Computed values

We ran PBEsol on a rhombohedral Tl3AsSe3(11-20) slab [R3m, rhombohedral] (4.9 Å film) and found that its mean distance to the nearest neighbour is 2.655 Å, its distance between the film's outermost nuclei is 5.068 Å and its shortest distance between two atoms is 2.390 Å.
When a trigonal Sn2CuLi(11-20) slab [P-3m1, trigonal] (8.5 Å film) is calculated with PBE, the mean distance to the nearest neighbour is 2.644 Å, the distance between the film's outermost nuclei is 6.672 Å and the shortest distance between two atoms is 2.570 Å.
We ran PBEsol on a monoclinic SnGe2Se3(010) slab [Cm, monoclinic] (4.0 Å film) and found that its mean distance to the nearest neighbour is 2.593 Å, its distance between the film's outermost nuclei is 1.907 Å and its shortest distance between two atoms is 2.548 Å.
When a corundum-type In2O3(0001) slab [R-3c, rhombohedral] (12.1 Å film) is calculated with r2SCAN, the mean distance to the nearest neighbour is 2.090 Å, the distance between the film's outermost nuclei is 10.08 Å and the shortest distance between two atoms is 1.991 Å.
We ran r2SCAN on a monoclinic Cu2GeSe3(010) slab [Cc, monoclinic] (17.9 Å film) and found that its mean distance to the nearest neighbour is 2.375 Å, its distance between the film's outermost nuclei is 16.25 Å and its shortest distance between two atoms is 2.328 Å.
When the (001) surface of ZrRuP [Pnma] (10.9 Å film) is calculated with PBEsol, the mean distance to the nearest neighbour is 2.467 Å, the distance between the film's outermost nuclei is 9.696 Å and the shortest distance between two atoms is 2.320 Å.
When an orthorhombic Ag2S(100) slab [Cmcm, orthorhombic] (6.9 Å film) is calculated with PBE, the mean distance to the nearest neighbour is 2.410 Å, the distance between the film's outermost nuclei is 5.042 Å and the shortest distance between two atoms is 2.362 Å.
We ran PBEsol on the (110) surface of rock-salt ScP [Fm-3m] (9.3 Å film) and found that its mean distance to the nearest neighbour is 2.584 Å, its distance between the film's outermost nuclei is 7.691 Å and its shortest distance between two atoms is 2.514 Å.
When a tetragonal Ni2LaGe2(100) slab [I4/mmm, tetragonal] (4.2 Å film) is calculated with PBEsol, the mean distance to the nearest neighbour is 2.405 Å, the distance between the film's outermost nuclei is 2.586 Å and the shortest distance between two atoms is 2.346 Å.
When a tetragonal Al2AgTi(110) slab [P4/mmm, tetragonal] (10.2 Å film) is calculated with PBEsol, the mean distance to the nearest neighbour is 2.755 Å, the distance between the film's outermost nuclei is 8.178 Å and the shortest distance between two atoms is 2.734 Å.
When the (11-20) surface of MoRu [P-6m2] (5.5 Å film) is calculated with PBE, the mean distance to the nearest neighbour is 2.590 Å, the distance between the film's outermost nuclei is 3.793 Å and the shortest distance between two atoms is 2.584 Å.
When a rock-salt YSb(001) slab [Fm-3m, cubic] (12.2 Å film) is calculated with PBEsol, the mean distance to the nearest neighbour is 3.020 Å, the distance between the film's outermost nuclei is 9.431 Å and the shortest distance between two atoms is 2.978 Å.
We ran PBE on the (11-20) surface of Ga3Al2As5 [R3m] (4.1 Å film) and found that its mean distance to the nearest neighbour is 2.423 Å, its distance between the film's outermost nuclei is 2.530 Å and its shortest distance between two atoms is 2.414 Å.
We ran PBEsol on the (110) surface of Au [Fm-3m] (4.3 Å film) and found that its mean distance to the nearest neighbour is 2.822 Å, its distance between the film's outermost nuclei is 2.795 Å and its shortest distance between two atoms is 2.795 Å.
When an epsilon-TaN(10-10) slab [P-62m, hexagonal] (6.0 Å film) is calculated with PBE, the mean distance to the nearest neighbour is 1.983 Å, the distance between the film's outermost nuclei is 4.559 Å and the shortest distance between two atoms is 1.924 Å.
When a monoclinic Co5Ge2Si3(100) slab [C2/m, monoclinic] (12.0 Å film) is calculated with PBEsol, the mean distance to the nearest neighbour is 2.288 Å, the distance between the film's outermost nuclei is 11.10 Å and the shortest distance between two atoms is 2.174 Å.
When the (001) surface of AlN [Fm-3m] (6.1 Å film) is calculated with r2SCAN, the mean distance to the nearest neighbour is 2.004 Å, the distance between the film's outermost nuclei is 4.118 Å and the shortest distance between two atoms is 1.989 Å.
We ran PBEsol on a vacancy-ordered double perovskite SnCs2Br6(111) slab [Fm-3m, cubic] (6.2 Å film) and found that its mean distance to the nearest neighbour is 2.857 Å, its distance between the film's outermost nuclei is 3.028 Å and its shortest distance between two atoms is 2.626 Å.
We ran PBE on the (11-20) surface of CaZn2Sb2 [P-3m1] (6.7 Å film) and found that its mean distance to the nearest neighbour is 2.778 Å, its distance between the film's outermost nuclei is 4.943 Å and its shortest distance between two atoms is 2.671 Å.
We ran PBEsol on a tetragonal InSc2YN4(100) slab [I-4m2, tetragonal] (9.3 Å film) and found that its mean distance to the nearest neighbour is 2.208 Å, its distance between the film's outermost nuclei is 7.136 Å and its shortest distance between two atoms is 2.137 Å.
When a sheet of WMo2S4Se2 [Cm] (2 layers) is calculated with PBE+D3(BJ), the mean distance to the nearest neighbour is 2.427 Å, the height between the outermost atoms is 9.669 Å and the mean spacing of the layers is 6.181 Å.
We ran PBEsol on a rhombohedral Al2GaIn2As5(11-20) slab [R3m, rhombohedral] (6.2 Å film) and found that its mean distance to the nearest neighbour is 2.484 Å, its distance between the film's outermost nuclei is 4.845 Å and its shortest distance between two atoms is 2.430 Å.
We ran PBE on the (11-20) surface of HfTiSbP [P63mc] (9.3 Å film) and found that its mean distance to the nearest neighbour is 2.510 Å, its distance between the film's outermost nuclei is 8.018 Å and its shortest distance between two atoms is 2.350 Å.
When the (100) surface of InBi [P4/nmm] (12.4 Å film) is calculated with PBE, the mean distance to the nearest neighbour is 3.225 Å, the distance between the film's outermost nuclei is 9.939 Å and the shortest distance between two atoms is 3.173 Å.